Calculated properties

Experimentally, unstrained InS (orthorhombic, Pnnm) has an electron mass of 0.4 m_e. Within DFT-r2SCAN, InS (indium(II) sulfide) (space group Pnnm) (+0.5% uniaxial strain along [001]) is found to have an electron band mass of 0.37 m0.
Within DFT-r2SCAN, wurtz-stannite MgCu2SiSe4 (+1.5% biaxial strain in the (010) plane) is found to have an electron band mass of 0.16 m0.
Within r2SCAN+rVV10, TiSn3S6Se2 (space group R-3m) is found to have an electron band mass of 0.51 m0.
C2Br3N (space group Cmc21) (at 3 GPa) was studied in r2SCAN+D4, where its electron band mass equals 1.09 m0.